Formula; Space group; System; Theory; Remark; Result
AlB3PNAs2; Cm; -; M11-L; -; density of states within about 0.4 eV of the Fermi level 0.045 states/eV per atom
InZnLuY; I4̄m2; -; BEEF-vdW; -; "density of states within about 0.4 eV of the Fermi level 0.677 states/eV per atom; energy of mixing from Y2ZnIn and Lu2ZnIn in the Fm-3m structure 0.486 meV/atom"
Sr3Ca3CoCu2Al3; Cm; at 2 GPa; rVV10; -; density of states within about 0.4 eV of the Fermi level 0.892 states/eV per atom
Nb₂TaC₃; P6̄m2; -; r2SCAN meta-GGA; -; density of states within about 0.4 eV of the Fermi level 0.713 states/eV per atom
Au₆Pd₂Sc₃Hf; I4mm; -; r2SCAN meta-GGA; -; "density of states within about 0.4 eV of the Fermi level 0.371 states/eV per atom; highest zone-centre vibration of the computed cell 239.5 cm⁻¹; energy of mixing from Sc2PdAu3 and Hf2PdAu3 in the P4mm structure -0.581 meV/atom"
Al₂Ta₃Ti₃C₄; P3m1; -; AM05; -; density of states within about 0.4 eV of the Fermi level 0.313 states/eV per atom
CuAgCaSi₂; F222; -; DFT-LDA; -; density of states within about 0.4 eV of the Fermi level 0.320 states/eV per atom
MnV2S4; P-1; -; r2SCAN meta-GGA; not the ground state; "density of states within about 0.4 eV of the Fermi level 0.517 states/eV per atom; highest zone-centre vibration of the computed cell 384.2 cm⁻¹; largest spin moment on one atom 4.178 μB"
Pb₂ZnBeSb₂As₂; P1; -; r2SCAN meta-GGA; -; "density of states within about 0.4 eV of the Fermi level 0.125 states/eV per atom; highest zone-centre vibration of the computed cell 494.6 cm⁻¹"
Ni₂PtPdGeSi; P4mm; -; HSEsol; -; density of states within about 0.4 eV of the Fermi level 0.117 states/eV per atom
NbTaHfC₂; C2; -; HISS; -; density of states within about 0.4 eV of the Fermi level 0.238 states/eV per atom
Hf3TiZn4; Im-3m; -; PBEsol+SOC; -; density of states within about 0.4 eV of the Fermi level 0.555 states/eV per atom
V₃Ta₂HfC₆; P4mm; -; SCAN; -; density of states within about 0.4 eV of the Fermi level 0.511 states/eV per atom
Pb₅Sn₃; P4̄3m; -; SG4; -; "density of states within about 0.4 eV of the Fermi level 0.229 states/eV per atom; highest zone-centre vibration of the computed cell 141.6 cm⁻¹; energy of mixing from Sn and Pb in the Fd-3m structure 27.42 meV/atom"
Ta5Ni; P2/m; -; DFT-LDA; -; density of states within about 0.4 eV of the Fermi level 1.013 states/eV per atom
NiRuP; F4̄3m; -; r2SCAN meta-GGA; -; "density of states within about 0.4 eV of the Fermi level 0.513 states/eV per atom; highest zone-centre vibration of the computed cell 426.1 cm⁻¹"